DFT results

According to rev-vdW-DF2, O2* dissociation to 2 O* on Ru(10-15) (remark: this method missed its lab check; it probably has a faster way to split) has an activation barrier from the adsorbed reactant of 0.00 eV and an energy of the transition state relative to the gas-phase reactant of -2.82 eV.

According to HSE06 (partly with r2SCAN force constants) + T-matrix and Boltzmann transport, a C substitutional on Si in beta-Si3N4 (1×10²⁰ cm⁻³ defects in the -2 charge state, C displaced from the lattice site on relaxation, without phonon–carrier scattering) (remark: the same calculation in r2SCAN missed its lab check on dopants that give free carriers; this method makes the pure crystal's conductivity far too high) has a mean phonon-defect scattering rate from the mass change alone (2 THz) of 0.040 ns⁻¹, a mean phonon-defect scattering rate from the mass change alone (3 THz) of 0.26 ns⁻¹, a mean phonon-defect scattering rate from the mass change alone (4 THz) of 0.63 ns⁻¹, a mean phonon-defect scattering rate from the mass change alone (6 THz) of 3.4 ns⁻¹, a mean phonon-defect scattering rate from the mass change alone (8 THz) of 11 ns⁻¹ and a mean phonon-defect scattering rate from the mass change alone (12 THz) of 20 ns⁻¹.

According to CCSD(T)//ωB97X-D3(BJ), the gas-phase dissociative electron attachment e⁻ + ZnMe(NEtMe) → ZnMe⁻ + NEtMe (remark: not checked against measurements) has a thermochemical threshold energy at 0 K of 2.40 eV.

According to r2SCAN-D4//ωB97X-D3(BJ), gas-phase SiH3⁺ formation via e⁻ + Y(SiH3)3 → Y(SiH3)2 + SiH3⁺ + 2e⁻ (remark: not checked against measurements) has a thermochemical threshold energy at 0 K of 10.62 eV.

At the binary-encounter-Bethe (BEB) theory on Hartree-Fock orbitals with an ωB97M-V threshold level, gaseous IrH2Cl (name: chlorodihydridoiridium) (remark: not checked against measurements; Hartree-Fock's electronic state may differ from DFT's) shows an electron-impact ionization rate coefficient (Maxwellian electrons, kT = 2 eV) of 4e-16 m³/s, an electron-impact ionization rate coefficient (Maxwellian electrons, kT = 3 eV) of 2.8e-15 m³/s, an electron-impact ionization rate coefficient (Maxwellian electrons, kT = 5 eV) of 1.7e-14 m³/s and an electron-impact ionization rate coefficient (Maxwellian electrons, kT = 10 eV) of 8e-14 m³/s.

At the r2SCAN-D4//ωB97X-D3(BJ) level, the gas-phase ion-pair formation e⁻ + [GaH3]2 → GaH3⁺ (as loosely held pieces) + GaH3⁻ + e⁻ (remark: not checked against measurements) shows a thermochemical threshold energy at 0 K of 10.88 eV.

At the ωB97X-D3(BJ) level, the transition state of the gas-phase reaction Hf(CH3O)3Cp + B(OH)(OSiH3)2 → Hf(OB(OSiH3)2)(CH3O)3 + CpH (singlet path; second reactant: a molecular model of boron's hydroxyl; surface modeled: silica) (remark: another of the model's groups binds in the highest saddle, which may lie too low) shows a magnitude of the imaginary frequency of 1370 cm-1, a Hf-O distance (additional bond between the two reactants) of 2.40 Å, a Hf-O Mayer bond order (additional bond between the two reactants) of 0.20 and a total Hirshfeld charge on the first reactant's atoms of 0.00 e.

According to r2SCAN-D4//ωB97X-D3(BJ), the gas-phase dissociative ionization e⁻ + ZnMe(CH2SiMe3) → ZnMe + CH2SiMe3⁺ (rearranged) + 2 e⁻ (remark: not checked against measurements) has a thermochemical threshold energy at 0 K of 9.55 eV.

According to ωB97M-V//r2SCAN+rVV10, clean monoclinic HfO2(-111) substrate after MoO2Cl2 adsorption (associative (non-dissociative) adsorption at 0.76 nm⁻²) (remark: not checked against measurements) has an adsorption energy (negative if bound) of -3.10 eV.

According to r2SCAN-D4//ωB97X-D3(BJ), the gas-phase dissociative ionization e⁻ + SbH2Cl → SbHCl⁺ + H + 2 e⁻ (remark: not checked against measurements) has a thermochemical threshold energy at 0 K of 11.19 eV.

According to DFT-PBEsol, Zr on Ge's site in diamond-cubic Ge in Fd-3m (neutral, Zr relaxed off the site) (remark: from a small supercell, whose images affect the defect strongly) has a distance from Zr to Ge (the 3 nearest Ge among the neighbors of Zr and of its starting site) of 2.57 Å, a distance from Zr to Ge (the 4th nearest Ge among the neighbors of Zr and of its starting site) of 2.92 Å and a distance from Zr to Ge (the 5th to 7th nearest Ge among the neighbors of Zr and of its starting site) of 3.16 Å.

According to optB88-vdW on rev-vdW-DF2 geometries, an ordered monolayer of the phosphonic acid C12H24F3O3P (R-PO(OH)2 → RPO3H* + H*, R = 12,12,12-trifluorododecyl, H* on a surface anion) on bare α-Al2O3(0001) (2.56 molecules per nm², 1 per cell) (remark: not checked against measurements; protons moved, so the layer isn't quite the equation's product; includes a rearrangement of the surface) has a reaction energy per molecule (from the uncoated surface and the gas, negative if favourable) of -5.72 eV.

According to HISS, a missing O atom near the SiO2-on-Si3N4 interface (0.2 Å into the a-Si3N4 from interface 1) (remark: one site in one model; a metastable level in HSE06; the glass itself may hold the carrier; the defect moves or rebonds away from this site; the same calculation in HSE06 missed its lab check) has a transition level above valence band of amorphous Si3N4 (+2/+1) of 0.82 eV.

According to RPBE//rev-vdW-DF2, the elementary step *Al(CH3CH(CH2)CH3)3Br → *Al(CH3CH(CH2)CH3)3 + *Br over the Al-terminated Al3Ta (110) facet has an activation barrier from the adsorbed reactant of 0.33 eV.

At the r2SCAN on r2SCAN+rVV10 geometries level, the Al_Hf point defect in Pca21-Hf0.5Zr0.5O2, located at the 90° domain wall (head-to-tail configuration, wall plane (011)) (a twin that exchanges b and c, by the operation (a,c,b), cations ordered in planes that alternate along a, charge -1, defect at (0, 0, 0) of the non-polar parent's cell, one defect per 75 Å² of wall, wall moving with oxygen staying in its cation tetrahedron) (remark: not checked against measurements) shows a barrier for the same area of wall without the defect of 0.054 eV.

At the DFT-PBEsol level, Sr4Ti3O10:Hf (Ruddlesden-Popper structure, 1 Hf in place of Ti per 2 f.u.) (stress-free, space group C2/m, the ideal Ruddlesden-Popper cell's axes a ≤ b, single domain at 0 K and fixed strain) (remark: the same calculation in r2SCAN+rVV10 missed its lab check) shows a mean static permittivity of 167, a static permittivity along a of 226, a static permittivity along b of 228 and a static permittivity along c of 47.7.

At the TASK level, RuHfP in P-62m (remark: not checked against measurements; the lattice has imaginary phonons at 295 K in one or more functionals) shows a Fermi surface area summed over both spins of 18.4 Å⁻², a mean Fermi velocity of 3.18 ×10⁵ m/s and a density of states at the Fermi level of 0.687 states/(eV atom).

At the B3LYP-D4/C-PCM level, the second transition state in the aqueous cleavage of the Sn-O bond of Sn(OH)3-OGa(OH)2(H2O) (a cluster model of an oxide of In, Ga, Zn or Sn, such as IGZO or ITO) by HCl (3 further explicit waters, etchant at 1 mol/L, its parts already together, a path on which the metal first binds the new group; at this point: 2 H transfers) shows a Sn-O distance (bond to the leaving group) of 2.086 Å and a magnitude of the imaginary frequency of 768 cm-1.

According to r2SCAN+rVV10, t-phase Hf0.5Zr0.5O2 (P42/nmc) with 3.12% Mg (cation-site basis) and 1.56% compensating O vacancies (O-site basis) (fully relaxed, single Zr16Hf15MgO63 SQS) (remark: this method missed its lab check; the cell is held, and may deform if free; functionals disagree widely) has a mean static permittivity (at fixed strain) of 62.5, a lowest principal static permittivity (at fixed strain) of 18.8, a middle principal static permittivity (at fixed strain) of 77.4 and a highest principal static permittivity (at fixed strain) of 91.3.

According to HISS, interstitial H near the interface of HfO2 on In-terminated InP(001) (0.1 Å into the amorphous HfO2 from interface 2, the lower cation-terminated (001) face of InP against HfO2, bonded to 1 O at charge +1, bonded to 1 O at charge -1) (remark: one site in one model; a metastable level in HSE06; includes a wider rearrangement of the stack; the H stays a proton, with its electrons on the stack's own atoms; the same calculation in HSE06 missed its lab check) has a transition level above valence band of InP (0/-1) of 1.25 eV.

At the transition-state theory on ωB97M-V//PBE0-D3(BJ) level, the gas-phase reaction SiH3(NHiPr) → SiH3(NH2) + propene (remark: not checked against measurements) shows a log10 of the high-pressure rate constant in s⁻¹ (200 °C) of -19.9, a log10 of the high-pressure rate constant in s⁻¹ (300 °C) of -14.1 and a log10 of the high-pressure rate constant in s⁻¹ (400 °C) of -10.0.

According to transition-state theory on rev-vdW-DF2//r2SCAN+rVV10, 3-hexyne adsorbed on Si(100)-(2×1) with H-Si-Si-H surface dimers (one H per dimer atom) (cell footprint 1.18 nm², gas pressure set to 10 Pa) (remark: not checked against measurements) has a log10 of the equilibrium fractional coverage by the intact molecule, ignoring reactions (250 °C) of -9.3.

At the r2SCAN+rVV10 level, an Al atom (bonded to 3 C, and to O of the surface) of intact adsorbed AlEt3 on α-cristobalite SiO2(101) surface with 4.9 single silanol groups per nm² (adsorption density 0.61 nm⁻²) shows a shortest bond length Al-C of 1.98 Å, a longest bond length Al-C of 2.00 Å, a bond length Al-O (to the surface) of 2.00 Å and a height above the adsorbate-free surface's top heavy atom of 1.9 Å.

According to DD-r2SCAN, the complex formed by antisite Zn on the Ga sublattice and an O vacancy in ZnGaInO4 in P2/m (cation-ordered structure, O site coordinated by 2 Ga + 2 Zn (mean distance 1.99 Å), total magnetic moment 1 μB for q = 0 and 0 μB for q = -1) (remark: one charge is never the lowest (negative U)) has a transition level above valence band (0/-1) of 3.56 eV and a transition level below conduction band (0/-1) of 0.52 eV.

At the DFT-r2SCAN level, MgZn2-type Re2Y (at the r2SCAN equilibrium geometry) shows a ballistic conductance per area (across the (0001) plane) of 0.608 ×10¹⁵ S/m², a ballistic conductance per area (across the (10-10) plane) of 0.481 ×10¹⁵ S/m², a ballistic conductance per area (across the (11-20) plane) of 0.498 ×10¹⁵ S/m² and a ballistic conductance per area (across the (10-11) plane) of 0.555 ×10¹⁵ S/m².

According to PBE0-D3(BJ) on r2SCAN+rVV10 geometries, one Kr atom in amorphous SiC:H with a hydrogen content of 42 at.% (simulation cell Si40C44H60) (deepest energy well in a single cell, centered 1.64 Å from the closest atom of the undisturbed matrix, with a closest contact of 2.37 Å between Kr and H) (remark: not checked against measurements; the glass is a bond-switching model) has a solution energy (from the free gas, negative if bound) of 0.55 eV.

At the TASK on r2SCAN+rVV10 geometries level, a monoclinic P21/c ZrO2 (001) film sandwiched between short-circuited Ru(0001) electrodes (8 cation planes thick, clamped to the polar phase's lattice, twofold axis a along the polar phase's long axis, hcp Ru strained to fit the film, abrupt single-domain model) (remark: the same calculation in HSE06 missed its lab check; the electrode is strained by up to 5.5%) shows an electron barrier (mean of both interfaces) of 1.46 eV and a hole barrier (mean of both interfaces) of 3.50 eV.

According to DFT (LDA), rutile TiO2 with 1 Ti replaced by Sn in a supercell of 16 formula units (stress-free, space group Fmmm, the ideal rutile cell's axes a ≤ b) (remark: the same calculation in r2SCAN+rVV10 missed its lab check; functionals disagree on whether it's polar; undoped rutile TiO2 comes out much too soft) has a soft-mode frequency along a of 57 cm-1, a soft-mode frequency along b of 57 cm-1, a soft-mode frequency along c of 74 cm-1, a soft-mode share of the ionic permittivity along a of 0.23, a soft-mode share of the ionic permittivity along b of 0.23 and a soft-mode share of the ionic permittivity along c of 0.35.

At the optB88-vdW//rev-vdW-DF2 level, the reaction Ti(N(CH3)2)3(Cp)* + H* → Ti(N(CH3)2)2(Cp)* + HN(CH3)2* on Si-terminated C49-TiSi2(021) (axes a < c < b) (remark: this method puts whole depositions too far uphill) shows a reaction energy (each species adsorbed separately) of -0.86 eV.

At the HSE06 ΔSCF on r2SCAN geometries level, an O atom (neighbours Ga at 1.81 Å (which has 4 O), In at 2.13 Å (5 O), In at 2.19 Å (5 O); 2.43 Å from the defect) at interstitial H (charge -1; as H on metal; nearest metals In at 1.8 Å, In at 2.0 Å, In at 2.9 Å, Zn at 3.0 Å and Zn at 3.0 Å) in amorphous InGaZnO_x (In/Ga/Zn molar ratio 1/1/2) (remark: not checked against measurements; a learned potential made the glass; usually not the lowest form at this charge; includes a lasting rearrangement of the glass; without the cell's charged background, about 0.2 eV higher per unit of positive charge) shows a core-level O 1s binding-energy shift (relative to its element's mean in the defect-free film) of -0.54 eV.

At the HSE06 (relaxed in HSE06) level, interstitial H in amorphous Ga-Zn oxide (Ga:Zn = 1:5) (28 sampled sites that can trap electrons, Fermi level at the conduction band minimum) (remark: a learned potential made the glass) shows a share of sites whose stable charge is +1 of 100 %.

At the r2SCAN+rVV10 level, Ta- and N-doped o-ZrO2 (Pca2₁), Ta on 6.25% of cation sites and N on 3.12% of anion sites (fully relaxed, single Zr30Ta2O62N2 SQS) shows a density of 6.330 g/cm³ and an effective polar phonon frequency of 306 cm-1.